Computed values

Calculations on SiH3N(CH3)2 on Si-terminated tetragonal WSi2(112) with 14.5 preadsorbed F atoms per nm² (slab area 1.24 × 10⁻¹⁴ cm² per cell) with rev-vdW-DF2 (remark: the surface itself rearranges; the layer rearranges into a higher form than its reference, and a lower one may exist; the layer has a lower arrangement that the search missed; may include a further rebuilding of the surface) yield a closest N(ads)–Si(surf) contact of 2.07 Å, a r(C–N) within the adsorbate of 1.51 Å, a r(N–Si) within the adsorbate of 1.86 Å and a r(Si–H) within the adsorbate of 1.48 Å.